| crystal | theory | remark | adatom jump rate per path on the terrace at 25 °C [s⁻¹] | adatom jump rate per path on the terrace at 100 °C [s⁻¹] | adatom jump rate per path on the terrace at 250 °C [s⁻¹] | adatom jump rate per path on the terrace at 400 °C [s⁻¹] |
|---|---|---|---|---|---|---|
| single Ag adatom at a densely packed step edge of Rh(100) | transition-state theory on RPBE with PBEsol's prefactor | the same calculation in r2SCAN+rVV10 missed its lab check on barriers | 1.7e+06 | 2.9e+07 | 7.6e+08 | 4.6e+09 |
| single Co adatom at a densely packed step edge of Ta(110) | transition-state theory on RPBE with PBEsol's prefactor | the same calculation in r2SCAN+rVV10 missed its lab check on barriers; functionals disagree on its spin | 7400 | 370000 | 3.2e+07 | 3.8e+08 |